r2SCAN molecular dynamics run on bare Pt(111) surface, recoil ejection of Pt from the surface, Pt PKA (outermost, 9 Pt–Pt bonds to the surface), E_PKA = 7.781 eV at 0° to the outward normal, 0.80 nm² cell, 0 K, 1 trajectory finished: force pulling the Pt back (at 21.26 fs) = 1.65 eV/Å, force pulling the Pt back (at 38.55 fs) = 2.30 eV/Å, force pulling the Pt back (at 61.22 fs) = 2.80 eV/Å, force pulling the Pt back (at 82.81 fs) = 2.85 eV/Å, force pulling the Pt back (at 114.23 fs) = 2.28 eV/Å, force pulling the Pt back (at 150.23 fs) = 1.56 eV/Å